First-principles data

PBEsol+D3(BJ) gives CuPt-ordered In2PAs (R3m) (+3% biaxial strain in the (10-10) plane) a strain energy per atom of 15.51 meV per atom and a ⟨σ∥⟩ (tension positive) of 3.305 GPa.
PBE+D3(BJ) gives TaNb2VO10 (Pm) (-0.75% uniaxial strain along [100]) a strain energy per atom of 0.360 meV per atom and a uniaxial stress (+ tensile, − compressive) of -1.256 GPa.